According to LAK on r²SCAN geometries, a Ga atom (bonded to 4 O; 3.04 Å from the defect) at interstitial H (charge -1; as H on metal; nearest metals Zn at 1.7 Å, In at 1.9 Å, Zn at 2.6 Å, Ga at 2.8 Å and Ga at 3.0 Å) in amorphous InGaZnO4 (cooled at 270 K/ps) (remark: such values missed their lab check; a learned potential made the glass; usually not the lowest form at this charge) has a quadrupole coupling C_Q of ⁷¹Ga of 13.2 MHz.